{"compound": "GeSi2O6", "space_group": "C2", "system": "point defect N_O (site 3 of 3), x_N = 2.78%", "method": "AM05", "M_tot per cell [μB]": 1, "maximum site-projected spin moment [μB]": 0.745}
{"compound": "Ca3AsCl3", "space_group": "Pm-3m", "system": "point defect O_Cl, 1/12 substitution", "method": "r2SCAN", "remark": "doubtful: the moment doesn't fit the electron count, so bands are partly filled on this k-mesh", "M_tot per cell [μB]": 0.773, "maximum site-projected spin moment [μB]": 0.073}
{"compound": "Li2TaNbO6", "space_group": "R3", "system": "Sn substituting for Nb, 1 in 4", "method": "RPBE", "M_tot per cell [μB]": 1, "maximum site-projected spin moment [μB]": 0.177}
{"compound": "InAl3O6", "space_group": "R3", "system": "point defect Pb_In, 1/4 substitution", "method": "PBEsol", "M_tot per cell [μB]": 0.926, "maximum site-projected spin moment [μB]": 0.239}
{"compound": "Pb3GeSi3C5", "space_group": "P3m1", "system": "point defect Vac_Pb^0 (site 1 of 3), 36-atom supercell", "method": "r2SCAN", "remark": "doubtful: the moment doesn't fit the electron count, so bands are partly filled on this k-mesh", "M_tot per cell [μB]": 2.75, "maximum site-projected spin moment [μB]": 0.471}
{"compound": "SnSi4C5", "space_group": "P3m1", "system": "point defect Vac_C^0 (site 4 of 5), 30-atom supercell", "method": "PBE+D3(BJ)", "remark": "doubtful", "M_tot per cell [μB]": 0.398, "maximum site-projected spin moment [μB]": 0.082}
{"compound": "LiF", "system": "point defect Vac_F^0, 32-atom supercell", "method": "PBE", "M_tot per cell [μB]": 1, "maximum site-projected spin moment [μB]": 0.015}
{"compound": "cassiterite (SnO2)", "system": "point defect F_i^0, 24-atom supercell", "method": "PBE", "M_tot per cell [μB]": 1, "maximum site-projected spin moment [μB]": 0.334}